Computed values

- BaK2SbH [#127]: HSEsol magnetic moment per atom 0.0 μ_B/atom
- Ta3WC4 [I4/mmm]: r²SCAN magnetic moment per atom 0.0 μ_B/atom
- Fe4Co5Ge3O16 [#5]: r²SCAN magnetic moment per atom 1.0 μ_B/atom
- RhNi4LaH6 [#156]: r²SCAN (remark: the magnetic order is undecided) magnetic moment per atom 0.0 μ_B/atom
- RuMnCl6 [#148]: r2SCAN+U magnetic moment per atom 0.0 μ_B/atom
- Cr5Li13O18 [#15]: r2SCAN+U (remark: the magnetic order is undecided) magnetic moment per atom 0.2 μ_B/atom
- Mg(HF2)2 [P4/nbm]: r2SCAN+rVV10 magnetic moment per atom 0.0 μ_B/atom
- Nb2TaO3 [#123]: r²SCAN magnetic moment per atom 0.0 μ_B/atom